PBE+D3 run on Ga2AlP3 in P3m1 finished: heat of formation = -0.55 eV per atom
WC run on B2 ZrRu (remark: doubtful) finished: average electron speed at the Fermi level = 6.232 10⁵ m/s